Calculated properties

| crystal | space group | case | functional | a-axis lattice constant [angstrom] | c [angstrom] | density ρ [g/cc] | nearest-neighbor distance averaged over all atoms [angstrom] | shortest P–neighbor distance in the first coordination shell [angstrom] | maximum distance from P to its first-shell neighbors [angstrom] |
|---|---|---|---|---|---|---|---|---|---|
| Ga$_2$PAs | P3m1, #156 | -0.5% (0001) biaxial strain | DFT (r2SCAN) | 3.897 | 6.473 | 4.787 | 2.382 | 2.368 | 2.378 |